First-principles data

According to DFT-PBE, Al$_{2}$Ni(0 0 1) surface (Immm) (4.0 Å thick) has a vacuum work function of 4.14 eV.